compound, symmetry, system, theory, remark, result
half-Heusler ErAuPb, -, -, DFT-r2SCAN, -, D(E) averaged from about 0.4 eV below to about 0.4 eV above EF 1.532 states/eV per atom; DOS spin polarization near EF -89.41 %; largest local magnetic moment (spin contribution) 2.775 μB
B1 Pt2 Sr1, P3_212, "Al_B, substitution level 1/9", DFT-PBEsol, -, ΔE_sub -0.39 eV
Ge1 O8 Zr3, I-42m, "Sr_Zr (8-fold site), substitution level 1/6", mBEEF, doubtful: it includes the strain energy of another functional's geometry, ΔE_sub 7.09 eV
Mn3Fe4, I4/mmm, -, PET-OMat-S (machine-learned potential), without LO-TO splitting, highest-frequency Γ mode without LO–TO splitting 276 cm-1
Ti2SiMoC4, P3m1, "B substituting for C (next to 1 Si and 3 Ti), 1 in 16", DFT-r2SCAN, -, D(E) averaged from about 0.4 eV below to about 0.4 eV above EF 0.372 states/eV per atom
Ta4Al5, I4/mmm, "Sn substituting for Al (next to 8 Al and 4 Ta), 1 in 15", PET-MAD-S 1.6 (machine-learned potential), -, ΔE_sub 1.23 eV
Cr4 Hf1 Zr1, F-43m, "Ti_Hf, substitution level 1/4", DFT-HSE06, -, D(E) averaged from about 0.4 eV below to about 0.4 eV above EF 0.495 states/eV per atom
Hf1 Ni1 Y1, P4/nmm, -, DFT-PBEsol, -, volume per atom 20.9 Å³ per atom
CrPt4, C2/m, -, DFT-r2SCAN, -, D(E) averaged from about 0.4 eV below to about 0.4 eV above EF 1.117 states/eV per atom; largest local magnetic moment (spin contribution) 3.158 μB
Co1 Ni4 Pd1, Cmmm, -, PBEsol+DMFT, -, largest long-lived d-shell local moment in the paramagnetic state 1.584 μB; max. instantaneous d moment 1.863 μB; effective mass enhancement 3.310
LaPtAl, Pnma, -, DFT-PBEsol, -, volume per atom 21.1 Å³ per atom
HfTiV2Se8, C2/m, "sheet, 1 layer", vdW-DF-cx, -, electron work function 5.56 eV
Ba1 S3 V1, Cmc2_1, "(110) face, 17.2-Å-thick slab", PBEsol+DMFT, -, largest long-lived d-shell local moment in the paramagnetic state 0.894 μB; max. instantaneous d moment 1.884 μB; effective mass enhancement 1.692
Al1 Ga2 N4 Y1, Pmm2, -, DFT-HSE06, -, absorption edge at α = 10 μm⁻¹ 4.220 eV; reflectivity at 589 nm 15.86 %; real part of the complex refractive index at 589 nm 2.324; absorption index k at 589 nm 0.000; real part of the complex refractive index at 193 nm 2.845; absorption index k at 193 nm 1.046
HfTeSe4, C2/m, "sheet, 3 layers", r2SCAN+D3(BJ), -, E_vac − E_CBM 4.65 eV
N3 Nb2 Ta1, Imm2, "C_N (site 4 of 4), substitution level 1/12", MACE-MPA-0 (machine-learned potential), -, ΔE_sub 2.10 eV
Sr3LaFe4O12, Im-3m, "neutral O vacancy, 40-atom cell", BEEF-vdW, -, D(E) averaged from about 0.4 eV below to about 0.4 eV above EF 0.366 states/eV per atom; DOS spin polarization near EF -45.08 %; largest local magnetic moment (spin contribution) 3.003 μB
BaIrGe, P4/nmm, -, DFT-PBEsol, -, D(E) averaged from about 0.4 eV below to about 0.4 eV above EF 0.607 states/eV per atom
Au1 Ba8 In2, C2/m, "(110) face, 11.2-Å-thick slab", HSE12s, -, calculated E_gap 0.00 eV
Hf3 S4 Se4 Ti1, Cm, "two-dimensional crystal, number of layers: 1", r2SCAN+D3(BJ), -, cleavage energy Ecl 0.36 J/m^2
Y8Al, I4/mmm, "(110) surface, 14.8 Å film", DFT-r2SCAN, -, D(E) averaged from about 0.2 eV below to about 0.2 eV above EF 1.642 states/eV per atom
Hg1 S3 Te1 Zn3, R3m, "neutral V_S (site 3 of 3), 32-atom cell, μi = μi(pure element)", DFT-r2SCAN, doubtful, energy of formation 4.15 eV
Co1 P1 Te1, P2_1/c, "(100) face, 11.5-Å-thick slab", OFR2, -, calculated E_gap 0.00 eV
YCrO3, Pnma, "(001) surface, 7.8 Å film", DFT-PBEsol, not the ground state, net spin moment 0.60 μ_B/atom
Au2 Ba4 Cu1 Zn1, Cm, -, DFT-r2SCAN, -, formation enthalpy -0.43 eV atom⁻¹
Cd1 I2, -, "Zn_Cd in a sheet, substitution level 1/16", DFT-HSE06, -, E_vac − E_CBM 3.57 eV
Ag1 Ga2 La1 Rh1, P4/nmm, "(100) face, 6.5-Å-thick slab", DFT-r2SCAN, -, E_surf 1.19 J/m^2
In4Al4As3Sb5, Cm, "neutral Sb-on-As antisite (site 1 of 2), 32-atom cell, from the pure elements", r2SCAN+SOC, doubtful: it includes the strain energy of another functional's geometry, energy of formation 0.51 eV
Ga1 O2 P1 S2, P1, "neutral P_Ga, 36-atom cell, μi = μi(pure element)", DFT (LDA), doubtful: it includes the strain energy of another functional's geometry, energy of formation 2.63 eV
Al4 O10 Ti1 Zr1, Amm2, "neutral V_Al (site 1 of 2), 48-atom cell, μi = μi(pure element)", DFT-HSE06, -, energy of formation 12.93 eV
Au1 C2 Nb4 Sn1, C2/m, -, optPBE-vdW, -, D(E) averaged from about 0.4 eV below to about 0.4 eV above EF 0.412 states/eV per atom
Ga3 Ni1 Rh2, P4/mmm, -, DFT-HSE06, -, D(E) averaged from about 0.4 eV below to about 0.4 eV above EF 0.303 states/eV per atom